Simulation summary

| Crystal | Case | Theory | Remark | Result |
|---|---|---|---|---|
| low-cristobalite SiO₂(101) (single-silanol coverage: 4.9 nm⁻²) | band of the rock of CH2 bonded to two C (mixed with the rock of CH3 bonded to C; one mode per cell) at the reacting site after the step O-H* + Ru(EtCp)(dmpd) → O-Ru(EtCp)* + Hdmpd (dmpd = 2,4-dimethylpentadienyl), simulation cell of 1.6 nm² | r2SCAN+rVV10 | such values missed their lab check in r2SCAN+rVV10; the product may have lower forms | harmonic normal-mode frequency 789 cm-1; ν̃_harm with H replaced by ²H 607 cm-1 |
| amorphous InGaZnO4 of low density (5.53 g/cm³) | In atom (neighbours O at 2.05, 2.09, 2.10, 2.20 and 2.23 Å; nearest metal Ga at 3.07 Å; 3.52 Å from the defect) at interstitial H (charge 0; as H on metal; nearest metals Zn at 1.7 Å, Zn at 1.7 Å, Ga at 3.0 Å, Zn at 3.3 Å and In at 3.4 Å) | LAK on r2SCAN geometries | a learned potential made the glass; the structure isn't a minimum in HSE06; the isotropic part lacks core polarization; this form is never the stable one in HSE06 | Fermi contact term for ¹¹⁵In -28.3 MHz; ¹¹⁵In hyperfine interaction along the principal axis of weakest coupling -27.6 MHz; ¹¹⁵In HFCC (intermediate-magnitude principal component) -28.1 MHz; ¹¹⁵In A-tensor principal value (largest by absolute value) -29.1 MHz |